AlLaO6PbTi in P4_2/mmc, -1% biaxial strain in the (001) plane / r2SCAN meta-GGA / lattice constant a 5.391 Å / lattice constant c 7.854 Å / density 7.522 g/cm³ / mean distance to the nearest neighbour 2.066 Å / shortest distance from Ti to its first shell of neighbours 1.928 Å / longest distance from Ti to its first shell of neighbours 1.964 Å
TaWCP in P3m1 / rev-vdW-DF2 / density of states within about 0.2 eV of the Fermi level 0.925 states/eV per atom / mean Fermi velocity 2.670 10⁵ m/s
CoCuNi in I4mm, +0.5% uniaxial strain along [110] / PET-OMat-S (machine-learned potential) / energy relative to the unstrained cell 0.112 meV/atom / uniaxial stress, positive in tension 0.634 GPa
O3-sodium chromite in R-3m, -2% uniaxial strain along [1-100] / MACE-MPA-0+D3(BJ) (machine-learned potential) (remark: not the ground state) / volume 10 Å³/atom
lanthanum hexaboride in Pm-3m, at 10 GPa / GGA-PBE / density of states within about 0.2 eV of the Fermi level 0.121 states/eV per atom
NbO4W in Cmmm, +4.5% biaxial strain in the (001) plane, other dimensions held / GGA-PBEsol / mean distance to the nearest neighbour 2.056 Å / shortest distance from O to its first shell of neighbours 2.029 Å / longest distance from O to its first shell of neighbours 2.146 Å
α-quartz silica in P3_221, +2% uniaxial strain along [1-100] / AM05 / energy relative to the unstrained cell 0.825 meV/atom / uniaxial stress, positive in tension 1.467 GPa
Ge3PbSe4 in Pm, +3% biaxial strain in the (001) plane, other dimensions held / r2SCAN+rVV10 / mean distance to the nearest neighbour 2.597 Å / shortest distance from Pb to its first shell of neighbours 2.868 Å / longest distance from Pb to its first shell of neighbours 3.623 Å
CdS5Zn4 in R3m, -2.4% biaxial strain in the (0001) plane / GGA-PBEsol / strain normal to the (0001) plane 1.658 %
In2SeS in P-6m2 / rev-vdW-DF2 / volume 28 Å³/atom
Ni3Ag4 in I4/mmm / vdW-DF-C09 / net moment 0.1 μB/atom
HfMnO2S2 in Cmmm, at 16 GPa / GGA-PBE / density of states within about 0.2 eV of the Fermi level 0.135 states/eV per atom / spin polarisation near the Fermi level 43.49 % / largest spin moment on one atom 2.666 μB
Ge3O8Si in C2, +3% uniaxial strain along [100] / CHGNet 0.3.0 (machine-learned potential) / energy relative to the unstrained cell 1.568 meV/atom / uniaxial stress, positive in tension 1.159 GPa
chromium(III) fluoride in R-3c, +2.4% biaxial strain in the (0001) plane / GGA-PBE / largest spin moment on one atom 2.835 μB; vs expt.: unstrained CrF3 (rhombohedral VF3 type, R-3c): ordered moment 3 μB (for Cr, neutron diffraction)
BiCuSeO in P4/nmm, -1.6% uniaxial strain along [100] / GGA-PBE / volume 18 Å³/atom
Fe2BSb in P21 / r2SCAN meta-GGA / net moment 1.0 μB/atom
titanium orthosilicate in F-43m, -1.5% biaxial strain in the (001) plane / SevenNet-0+D3(BJ) (machine-learned potential) / volume 21 Å³/atom
TiMo2SiC4 in P3m1, P3m1 order with 30% unlike pairs / MS2 / density of states within about 0.4 eV of the Fermi level 0.473 states/eV per atom
Ag3Cu3Sn2 in Pm, -1% biaxial strain in the (001) plane / PET-OMat-S (machine-learned potential) / volume 17 Å³/atom
PtNiSi2 in Pmc21 / GGA-PBEsol / lowest optical phonon at the zone centre (negative if imaginary) 79.19 cm⁻¹
GaNiO3 in R-3 / revTPSS (remark: not the ground state; doubtful: the run may have ended in a false, metastable or unconverged electronic or spin state) / density of states within about 0.2 eV of the Fermi level 0.697 states/eV per atom / largest spin moment on one atom 0.825 μB
GeO8Si2Sn in Pm / PBE+D3(BJ) / mean electron mass 0.29 m_e
HfO9PbSi3 in P-6c2 / DFT-LDA (remark: doubtful: it includes the strain energy of another functional's geometry) / energy of formation -3.0 eV/atom
β-silicon nitride, +3.6% uniaxial strain along [11-20] / RPBE / calculated band gap 4.4 eV; vs expt.: unstrained Si3N4 (amorphous): band gap 5.0 eV (298 K)